HSE06 predicts that the CuHf6As2(10-10) surface in P-62m, hexagonal (6.3 Å film) has a work function of 4.01 eV.